First-principles data

- β-Si3N4 (P63/m), Pt on Si's site: r²SCAN with HSE06 band edges q_min (lowest stable charge state) -4 e
- α-AlF3 (R-3c), interstitial Mg: r²SCAN with HSE06 band edges (remark: a further charge may be stable; a lower state may be missing; the guest may have taken a host atom's site) q_min (lowest stable charge state) 0.00 e
- 2H-WSe2 (P63/mmc), Zn on W's site: r²SCAN+rVV10 with HSE06 band edges q_min (lowest stable charge state) -2 e
- orthorhombic tantalum(V) nitride, Ni interstitial defect: r²SCAN with HSE06 band edges (remark: a lower state may be missing; a further charge may be stable) q_min (lowest stable charge state) 0.00 e
- zinc-blende indium phosphide (F-43m), substitutional Co on the In site: r²SCAN+rVV10 with HSE06 band edges (remark: a further charge may be stable; this method missed its lab check) q_min (lowest stable charge state) -1 e
- gamma-InSe (R3m), Si on Se's site, on the 3a site with 3 In neighbours at a mean 2.65 Å: DD-RSH-CAM (remark: a further charge may be stable; a charge may not be stable) q_min (lowest stable charge state) -2 e
- disilicon dinitride oxide (Cmc2_1), Co interstitial defect: DD-RSH-CAM (remark: a lower state may be missing; the carriers may be the host's own; a charge may not be stable; this method missed its lab check) q_min (lowest stable charge state) -3 e
- ordered In0.75Al0.25As (P-43m), substitutional Cr on the In site, alloy with an ordered atomic arrangement: HSE06 (remark: this method missed its lab check) q_min (lowest stable charge state) -1 e
- ordered Ga0.125Al0.875N (Cm), substitutional As on the N site, ordered alloy, 2a site coordinated by 3 Al and 1 Ga at an average distance of 1.91 Å: r²SCAN with HSE06 band edges (remark: a further charge may be stable) q_min (lowest stable charge state) 0.00 e
- zinc-blende aluminum antimonide, Zn interstitial defect: DD-RSH-CAM (remark: a lower state may be missing; this method missed its lab check) q_min (lowest stable charge state) 0.00 e
- ZnInGaO4 (R3m), Sr on In's site: DD-RSH-CAM (remark: a lower state may be missing; a further charge may be stable; this method missed its lab check) q_min (lowest stable charge state) -1 e
- α-aluminum oxide (R-3c), substitutional Cr on the Al site: HSE06 (remark: this method missed its lab check) q_min (lowest stable charge state) -2 e
- HfO2 (Pca21), interstitial Ru: DD-RSH-CAM (remark: a lower state may be missing; a further charge may be stable; this method missed its lab check) q_min (lowest stable charge state) -2 e
- silicon-I, K at a substitutional site: DD-RSH-CAM (remark: a further charge may be stable) q_min (lowest stable charge state) -1 e
- 2H-molybdenum disulphide (P6_3/mmc), substitutional Ga on the Mo site: r²SCAN+rVV10 with HSE06 band edges (remark: a charge may not be stable; a lower state may be missing; this method missed its lab check) q_min (lowest stable charge state) -3 e
- bixbyite indium(III) oxide (Ia-3), Co interstitial defect: r²SCAN with HSE06 band edges (remark: a lower state may be missing; a further charge may be stable) q_min (lowest stable charge state) 0.00 e
- ordered InAs0.25P0.75 (P-43m), W interstitial defect, alloy with an ordered atomic arrangement: r²SCAN+rVV10 with HSE06 band edges (remark: a lower state may be missing; a further charge may be stable) q_min (lowest stable charge state) 0.00 e
- 2H-WS2 (P63/mmc), Be on W's site: r²SCAN+rVV10 with HSE06 band edges (remark: a lower state may be missing) q_min (lowest stable charge state) -2 e
- alpha-gallium(III) oxide (R-3c), Cl interstitial defect: DD-RSH-CAM (remark: a lower state may be missing; the guest may have taken a host atom's site; a further charge may be stable; this method missed its lab check) q_min (lowest stable charge state) -1 e
- ZnTe (F-43m), interstitial Co: r²SCAN+rVV10 with HSE06 band edges (remark: a lower state may be missing; a further charge may be stable; a charge may not be stable) q_min (lowest stable charge state) -2 e
- alpha-GeTe (R3m), interstitial As: HSE06 (remark: a lower state may be missing; this method missed its lab check) q_min (lowest stable charge state) -1 e
- YAl3N4 (Cm), substitutional Ru on the Al site, ordered compound, not a random alloy, Wyckoff site 2a, 4 × N at d_avg = 1.95 Å: r²SCAN with HSE06 band edges (remark: a charge may not be stable) q_min (lowest stable charge state) -2 e
- B-niobium(V) oxide, Ru interstitial defect: HSE06 (remark: a lower state may be missing; a further charge may be stable; this method missed its lab check) q_min (lowest stable charge state) 0.00 e
- ordered Sc0.125Al0.875N (Cm), substitutional As on the N site, ordered compound, not a random alloy, Wyckoff site 2a, 4 × Al at d_avg = 1.94 Å: r²SCAN with HSE06 band edges (remark: a further charge may be stable) q_min (lowest stable charge state) 0.00 e
- 4H-SiC (P63mc), Sc on C's site, on the 2b site with 4 Si neighbours at a mean 1.88 Å: DD-RSH-CAM (remark: a lower state may be missing; a further charge may be stable; this method missed its lab check) q_min (lowest stable charge state) -1 e
- zinc-blende boron phosphide, Ru interstitial defect: r²SCAN with HSE06 band edges (remark: a lower state may be missing) q_min (lowest stable charge state) -1 e
- alpha-molybdenum ditelluride, substitutional Sb on the Mo site: HSE06 (remark: a charge may not be stable; this method missed its lab check) q_min (lowest stable charge state) -2 e
- hexagonal lanthana, substitutional Zr on the La site: r²SCAN with HSE06 band edges (remark: a charge may not be stable; a further charge may be stable; this method missed its lab check) q_min (lowest stable charge state) -1 e
- zinc-blende GaSb (F-43m), N on Sb's site: HSE06 q_min (lowest stable charge state) -1 e
- sellaite (magnesium fluoride), As interstitial defect: HSE06 (remark: a lower state may be missing; this method missed its lab check) q_min (lowest stable charge state) -3 e
- diamond-cubic germanium, Cu at a substitutional site: HSE06 (remark: a further charge may be stable; a charge may not be stable; this method missed its lab check) q_min (lowest stable charge state) -3 e
- monoclinic zirconium dioxide, substitutional S on the O site, 4e Wyckoff site with mixed coordination by zirconium (3) and oxygen (1), ⟨d⟩ = 2.21 Å over all neighbours: r²SCAN with HSE06 band edges (remark: a further charge may be stable; a charge may not be stable) q_min (lowest stable charge state) -2 e